First-principles data

Formula; Symmetry; Case; Theory; Remark; Surface energy [J/m2]
YZnRhGe2; I-4m2; (100) surface, 8.0 Å film; SevenNet-0 (machine-learned potential); -; 0.88
LaCuRhGe₂ (100); I4̄m2, tetragonal; 8.4-Å-thick slab; DFT (r2SCAN); -; 1.23
MgIrGe (100); P4/nmm, tetragonal; 12.2-Å-thick slab; MACE-MPA-0 (machine-learned potential); -; 1.18
Ba₃Al₂GeSi (010); Imm2, orthorhombic; 12.5-Å-thick slab; DFT (LDA); doubtful: it includes the strain energy of another functional's geometry; 0.98
Hf₂Si (101̄0); P6̄2m, hexagonal; 18.8-Å-thick slab; SevenNet-l3i5 (machine-learned potential); -; 1.65
MgZn2-type YbCd₂ (101̄0); -; 10.2-Å-thick slab; DFT (r2SCAN); -; 0.83
HfNb₂B₄ (100); Immm, orthorhombic; 7.9-Å-thick slab; DFT-PBEsol; -; 3.66
Ti₄TaAl₅ (110); P2/m, monoclinic; 10.3-Å-thick slab; DFT-PBEsol; -; 2.25
Ta8Co; I4/mmm; (110) surface, 6.8 Å film; hybrid DFT (HSE06); doubtful: it includes the strain energy of another functional's geometry; 2.86
MgTiAuAg (110); F4̄3m, cubic; 6.8-Å-thick slab; MACE-MPA-0 (machine-learned potential); -; 1.10
Sc₄FeGa₃ (110); P4/mmm, tetragonal; 11.3-Å-thick slab; DFT (LDA); doubtful: it includes the strain energy of another functional's geometry; 1.70
GdZnAsO (100); P4/nmm, tetragonal; 3.9-Å-thick slab; PET-OMat-S (machine-learned potential); -; 0.62
Zr4ZnIn; C2/m; (110) surface, 3.6 Å film; hybrid DFT (HSE06); doubtful: it includes the strain energy of another functional's geometry; 1.71
YPd₃Au₄ (100); Immm, orthorhombic; 4.0-Å-thick slab; DFT (r2SCAN); -; 1.36
Ag₂AlTe₃ (010); Cc, monoclinic; 6.6-Å-thick slab; hybrid DFT (HSE06); doubtful: it includes the strain energy of another functional's geometry; 0.35
MoPt4; I4/m; (100) surface, 15.5 Å film; DFT (LDA); doubtful: it includes the strain energy of another functional's geometry; 3.00
Ca₄FeO₅ (100); I4/m, tetragonal; 14.7-Å-thick slab; MS-B86bl; doubtful: it includes the strain energy of another functional's geometry; 0.51
Nb₂Rh (101); I4/mcm, tetragonal; 8.0-Å-thick slab; DFT-PBEsol; -; 2.65
CoTi2S4; C2/m; (010) surface, 8.3 Å film; MACE-MPA-0 (machine-learned potential); -; 0.78
Sr₅MgIn₄ (110); P4/mmm, tetragonal; 11.4-Å-thick slab; r²SCAN+D4; -; 0.60
Cs₂CdAsH (100); P2₁/m, monoclinic; 7.2-Å-thick slab; optB88-vdW; doubtful: it includes the strain energy of another functional's geometry; 0.23
Zn₃SSeTe (100); Imm2, orthorhombic; 10.1-Å-thick slab; HSEsol; doubtful: it includes the strain energy of another functional's geometry; 0.38
Ta₅Mo₂ (100); I4/mmm, tetragonal; 4.8-Å-thick slab; DFT (r2SCAN); -; 3.08
CaBe2Ge2-type SrPd₂Sb₂ (100); -; 11.6-Å-thick slab; HSEsol; doubtful: it includes the strain energy of another functional's geometry; 0.83